Simulation summary

HSE06 gives orthorhombic Ti2VSi2Ge in Cmmm a calculated bandgap energy of 0.00 eV. LDA predicts that Ti6AgSn in P-6m2 (remark: doubtful: it includes the strain energy of another functional's geometry) has a formation energy of -0.14 eV/atom. r²SCAN predicts that PdNi2Ga in P4/mmm (remark: without LO-TO splitting) has a highest Γ-point phonon frequency of 265 cm-1. PBEsol predicts that PbSi5C6 in Pmm2 has a cell volume per atom of 11.4 Å^3/atom. PBEsol predicts that orthorhombic ZrSnO4 in Cmmm has a calculated bandgap energy of 2.15 eV. PET-OMat-S (machine-learned potential) predicts that monoclinic SrGeS2 in Pm has a cell volume per atom of 24.0 Å^3/atom. PBEsol gives trigonal NiCuSb2 in P-3m1 (+2% (11-20) biaxial strain) a DOS within ~0.2 eV of EF of 0.388 states/eV per atom, a ⟨vF⟩ of 7.219 10⁵ m/s, an elastic strain energy of 7.043 meV/atom and an average in-plane stress (σxx + σyy)/2 (tensile > 0) of 2.979 GPa. HSE06 predicts that hexagonal MoPd3 in P63/mmc has a formation energy of -0.01 eV/atom.